1. niobium arsenide (NbAs) (I41md, #109), free-standing 2.95 nm thick (001) film, 20 atomic planes, different top and bottom terminations (top: Nb), ordered array of 8.3 H adatoms per nm² on the upper surface, at 300 K, current flow in the poorer-conducting in-plane ⟨100⟩ direction: r2SCAN (remark: not checked against measurements; magnetic here, unlike the bulk, perhaps spuriously; its moments are unsure; functionals differ widely on its moments; not relaxed again in its lowest spin state; another spin state competes) G_ball/W 5.84 G₀/nm, Sharvin conductance per unit cross section GSh/A 0.154 ×10¹⁵ S/m², (G_bal/A)/(G_bal/A)_bulk 3.04, σ/σ_bulk (same constant τ) 2.24, majority-spin fraction of the ballistic conductance 45 %, ballistic conductance normalised by that of the bare film for the same transport direction 0.910
2. aluminum arsenide (AlAs) (F-43m, #216), [100] tensile test at a constant confining pressure of 4 GPa, other stresses relaxed, stress and strain measured from the hydrostatically compressed state: r2SCAN relative change in volume ΔV/V0 under 15% tensile strain 5.6 %, relative change in volume ΔV/V0 under 17.5% tensile strain 6.9 %, relative change in volume ΔV/V0 under 20% tensile strain 8.3 %, relative change in volume ΔV/V0 under 22.5% tensile strain 9.7 %, relative change in volume ΔV/V0 under 25% tensile strain 11.3 %